{"compound": "Cu1 Ga1 La1 Rh1 Sn1", "space_group": "P4/nmm", "method": "r²SCAN", "states at the Fermi level per eV per atom of its element (La 5d)": 0.59, "states at the Fermi level per eV per atom of its element (La 4f)": 0.085, "states at the Fermi level per eV per atom of its element (Rh 4d)": 0.51, "states at the Fermi level per eV per atom of its element (Cu 3d)": 0.089, "states at the Fermi level per eV per atom of its element (Ga 4s)": 0.034, "states at the Fermi level per eV per atom of its element (Ga 4p)": 0.38}
{"compound": "Ca2 Ni5 Sb3", "space_group": "Cmc2_1", "method": "r²SCAN", "states at the Fermi level per eV per atom of its element (Ca 3d)": 0.29, "states at the Fermi level per eV per atom of its element (Ni 3d)": 0.59, "states at the Fermi level per eV per atom of its element (Sb 5s)": 0.029, "states at the Fermi level per eV per atom of its element (Sb 5p)": 0.36}
{"compound": "Sb3 Te1", "space_group": "R-3m", "method": "r²SCAN+rVV10", "states at the Fermi level per eV per atom of its element (Sb 5s)": 0.051, "states at the Fermi level per eV per atom of its element (Sb 5p)": 0.58, "states at the Fermi level per eV per atom of its element (Te 5s)": 0.070, "states at the Fermi level per eV per atom of its element (Te 5p)": 0.29}
{"compound": "In2 Te3 U1", "space_group": "C2/m", "method": "r²SCAN+rVV10", "states at the Fermi level per eV per atom of its element (In 5s)": 0.31, "states at the Fermi level per eV per atom of its element (In 5p)": 0.061, "states at the Fermi level per eV per atom of its element (U 6d)": 0.34, "states at the Fermi level per eV per atom of its element (U 5f)": 0.79, "states at the Fermi level per eV per atom of its element (Te 5s)": 0.010, "states at the Fermi level per eV per atom of its element (Te 5p)": 0.21}
{"compound": "Hf2AlSn3", "space_group": "Amm2", "method": "r²SCAN", "states at the Fermi level per eV per atom of its element (Hf 5d)": 0.52, "states at the Fermi level per eV per atom of its element (Al 3p)": 0.14, "states at the Fermi level per eV per atom of its element (Sn 5s)": 0.015, "states at the Fermi level per eV per atom of its element (Sn 5p)": 0.11}
{"compound": "Cu1 Ge1 Nb1 Si1", "space_group": "P4/nmm", "method": "r²SCAN", "states at the Fermi level per eV per atom of its element (Nb 4d)": 0.58, "states at the Fermi level per eV per atom of its element (Cu 3d)": 0.031, "states at the Fermi level per eV per atom of its element (Ge 4s)": 0.005, "states at the Fermi level per eV per atom of its element (Ge 4p)": 0.075, "states at the Fermi level per eV per atom of its element (Si 3p)": 0.045}
{"compound": "P2 S8 Ti3", "space_group": "P-3m1", "method": "r²SCAN+rVV10", "states at the Fermi level per eV per atom of its element (Ti 3d)": 1.03, "states at the Fermi level per eV per atom of its element (P 3p)": 0.14, "states at the Fermi level per eV per atom of its element (S 3p)": 0.051}
{"compound": "As1 Si1 V1", "space_group": "P4/nmm", "method": "r²SCAN", "states at the Fermi level per eV per atom of its element (V 3d)": 0.37, "states at the Fermi level per eV per atom of its element (Si 3p)": 0.021, "states at the Fermi level per eV per atom of its element (As 4s)": 0.009, "states at the Fermi level per eV per atom of its element (As 4p)": 0.057}
{"compound": "Fe1 K3 O9 Os2", "space_group": "P-3m1", "method": "r²SCAN+U", "states at the Fermi level per eV per atom of its element (Fe 3d)": 0.075, "states at the Fermi level per eV per atom of its element (Os 5d)": 1.11, "states at the Fermi level per eV per atom of its element (O 2p)": 0.28}
{"compound": "Ba2 Pt1 Sr2", "space_group": "P4/mmm", "method": "r²SCAN", "states at the Fermi level per eV per atom of its element (Ba 5d)": 0.70, "states at the Fermi level per eV per atom of its element (Sr 4d)": 0.68, "states at the Fermi level per eV per atom of its element (Pt 5d)": 0.053}
{"compound": "Sr2CuFeO6", "space_group": "P4/mmm", "method": "r²SCAN+U", "states at the Fermi level per eV per atom of its element (Sr 4d)": 0.023, "states at the Fermi level per eV per atom of its element (Cu 3d)": 0.22, "states at the Fermi level per eV per atom of its element (Fe 3d)": 0.089, "states at the Fermi level per eV per atom of its element (O 2p)": 0.58}
{"compound": "Sc2MgPt3", "space_group": "P4/mmm", "method": "r²SCAN", "states at the Fermi level per eV per atom of its element (Sc 3d)": 0.45, "states at the Fermi level per eV per atom of its element (Pt 5d)": 0.23}
{"compound": "Nb2CrPt9", "space_group": "P4/mmm", "method": "r²SCAN", "states at the Fermi level per eV per atom of its element (Nb 4d)": 0.23, "states at the Fermi level per eV per atom of its element (Cr 3d)": 0.61, "states at the Fermi level per eV per atom of its element (Pt 5d)": 0.22}
{"compound": "Sb2 Ta3 V3", "space_group": "R32", "method": "r²SCAN", "states at the Fermi level per eV per atom of its element (Ta 5d)": 0.30, "states at the Fermi level per eV per atom of its element (V 3d)": 0.68, "states at the Fermi level per eV per atom of its element (Sb 5s)": 0.002, "states at the Fermi level per eV per atom of its element (Sb 5p)": 0.018}
{"compound": "Au1 Cu1 Ni2 Zn4", "space_group": "R-3m", "method": "r²SCAN", "states at the Fermi level per eV per atom of its element (Ni 3d)": 0.63, "states at the Fermi level per eV per atom of its element (Cu 3d)": 0.080, "states at the Fermi level per eV per atom of its element (Au 5d)": 0.073, "states at the Fermi level per eV per atom of its element (Zn 3d)": 0.008}
{"compound": "Cd1 Ti1", "space_group": "P4/nmm", "method": "r²SCAN", "states at the Fermi level per eV per atom of its element (Ti 3d)": 0.90, "states at the Fermi level per eV per atom of its element (Cd 4d)": 0.006}
{"compound": "LaRhPtIn2", "space_group": "P4/nmm", "method": "r²SCAN", "states at the Fermi level per eV per atom of its element (La 5d)": 0.80, "states at the Fermi level per eV per atom of its element (La 4f)": 0.095, "states at the Fermi level per eV per atom of its element (Rh 4d)": 0.30, "states at the Fermi level per eV per atom of its element (Pt 5d)": 0.24, "states at the Fermi level per eV per atom of its element (In 5s)": 0.048, "states at the Fermi level per eV per atom of its element (In 5p)": 0.51}
{"compound": "Br8 Cu3 Tl1", "space_group": "Pm", "method": "r²SCAN+U+rVV10", "states at the Fermi level per eV per atom of its element (Tl 6s)": 0.11, "states at the Fermi level per eV per atom of its element (Tl 6p)": 0.007, "states at the Fermi level per eV per atom of its element (Cu 3d)": 0.58, "states at the Fermi level per eV per atom of its element (Br 4p)": 0.28}
{"compound": "Ag1 In1 Sn2 Sr1", "space_group": "I-4m2", "method": "r²SCAN", "states at the Fermi level per eV per atom of its element (Sr 4d)": 0.20, "states at the Fermi level per eV per atom of its element (Ag 4d)": 0.046, "states at the Fermi level per eV per atom of its element (In 5s)": 0.12, "states at the Fermi level per eV per atom of its element (In 5p)": 0.17, "states at the Fermi level per eV per atom of its element (Sn 5s)": 0.076, "states at the Fermi level per eV per atom of its element (Sn 5p)": 0.25}
{"compound": "Al1 N2 P1 Ti4", "space_group": "P-6m2", "method": "r²SCAN", "states at the Fermi level per eV per atom of its element (Ti 3d)": 0.54, "states at the Fermi level per eV per atom of its element (Al 3p)": 0.14, "states at the Fermi level per eV per atom of its element (P 3p)": 0.046, "states at the Fermi level per eV per atom of its element (N 2p)": 0.029}
{"compound": "Nb2Ge", "space_group": "Pnma", "method": "r²SCAN", "states at the Fermi level per eV per atom of its element (Nb 4d)": 0.49, "states at the Fermi level per eV per atom of its element (Ge 4s)": 0.006, "states at the Fermi level per eV per atom of its element (Ge 4p)": 0.068}
{"compound": "C3 Cr1 Sc2", "space_group": "Pbam", "method": "r²SCAN", "states at the Fermi level per eV per atom of its element (Sc 3d)": 0.34, "states at the Fermi level per eV per atom of its element (Cr 3d)": 0.89, "states at the Fermi level per eV per atom of its element (C 2p)": 0.12}
{"compound": "Al1 Ge1 W1", "space_group": "F222", "method": "r²SCAN", "states at the Fermi level per eV per atom of its element (W 5d)": 1.01, "states at the Fermi level per eV per atom of its element (Al 3p)": 0.088, "states at the Fermi level per eV per atom of its element (Ge 4s)": 0.015, "states at the Fermi level per eV per atom of its element (Ge 4p)": 0.11}
{"compound": "Y5IrSe4", "space_group": "I4/mmm", "method": "r²SCAN", "states at the Fermi level per eV per atom of its element (Y 4d)": 0.65, "states at the Fermi level per eV per atom of its element (Ir 5d)": 0.26, "states at the Fermi level per eV per atom of its element (Se 4p)": 0.055}
{"compound": "Ag5 Al1 Mg6", "space_group": "Immm", "method": "r²SCAN", "states at the Fermi level per eV per atom of its element (Ag 4d)": 0.024, "states at the Fermi level per eV per atom of its element (Al 3p)": 0.44}
{"compound": "Ba19 In9 N9", "space_group": "C2/m", "method": "r²SCAN+rVV10", "states at the Fermi level per eV per atom of its element (Ba 5d)": 0.12, "states at the Fermi level per eV per atom of its element (In 5s)": 0.038, "states at the Fermi level per eV per atom of its element (In 5p)": 0.66, "states at the Fermi level per eV per atom of its element (N 2p)": 0.25}
{"compound": "Hf2 Sc4 Zr1", "space_group": "Immm", "method": "r²SCAN", "states at the Fermi level per eV per atom of its element (Sc 3d)": 0.73, "states at the Fermi level per eV per atom of its element (Hf 5d)": 0.70, "states at the Fermi level per eV per atom of its element (Zr 4d)": 0.56}
{"compound": "Co2 Nb9 S6", "space_group": "P-62m", "method": "r²SCAN", "states at the Fermi level per eV per atom of its element (Co 3d)": 0.49, "states at the Fermi level per eV per atom of its element (Nb 4d)": 0.49, "states at the Fermi level per eV per atom of its element (S 3p)": 0.059}
{"compound": "ordered SrGa1.5Al0.5", "space_group": "P-6m2", "method": "r²SCAN", "states at the Fermi level per eV per atom of its element (Sr 4d)": 0.42, "states at the Fermi level per eV per atom of its element (Ga 4s)": 0.005, "states at the Fermi level per eV per atom of its element (Ga 4p)": 0.37, "states at the Fermi level per eV per atom of its element (Al 3p)": 0.45}
{"compound": "Ba1 In1 Rb2 Sb2", "space_group": "Pmc2_1", "method": "r²SCAN+rVV10", "states at the Fermi level per eV per atom of its element (Ba 5d)": 0.16, "states at the Fermi level per eV per atom of its element (In 5s)": 0.23, "states at the Fermi level per eV per atom of its element (In 5p)": 0.25, "states at the Fermi level per eV per atom of its element (Sb 5s)": 0.023, "states at the Fermi level per eV per atom of its element (Sb 5p)": 0.32}
{"compound": "LuRh3C", "space_group": "Pm-3m", "method": "r²SCAN", "states at the Fermi level per eV per atom of its element (Lu 5d)": 0.009, "states at the Fermi level per eV per atom of its element (Lu 4f)": 0.00, "states at the Fermi level per eV per atom of its element (Rh 4d)": 0.10, "states at the Fermi level per eV per atom of its element (C 2p)": 0.030}
{"compound": "La1 Ni1 P1 Rh1 Sb1", "space_group": "P4/nmm", "method": "r²SCAN", "states at the Fermi level per eV per atom of its element (La 5d)": 0.43, "states at the Fermi level per eV per atom of its element (La 4f)": 0.081, "states at the Fermi level per eV per atom of its element (Ni 3d)": 0.36, "states at the Fermi level per eV per atom of its element (Rh 4d)": 0.54, "states at the Fermi level per eV per atom of its element (Sb 5s)": 0.059, "states at the Fermi level per eV per atom of its element (Sb 5p)": 0.21}